Computed values

r²SCAN+rVV10 run on ZrO2:K (Pca2₁, 6.25% cation-site substitution, 4.69% of O sites vacant for charge balance), stress-free, one quasi-random Zr30K2O61 cell (remark: a more distorted form of the stress-free polar phase is lower) finished: average transverse effective charge Z*_T of K = 1.24 e, average transverse effective charge Z*_T of Zr = 5.29 e, average transverse effective charge Z*_T of O = -2.64 e